First-principles data

HISS gives a C vacancy near the interface of SiO2 on 4H-SiC(11-20) (0.8 Å into the 4H-SiC from interface 2, at a site bonded to 1 O + 3 Si) (remark: one site in one model; the defect moves or rebonds away from this site; includes a wider rearrangement of the stack; a charge may be bound only by the small cell; an unsure charge correction; the same calculation in HSE06 missed its lab check) a Fermi level above the 4H-SiC VBM at which charge states 0 and -3 have equal formation energy of 3.21 eV.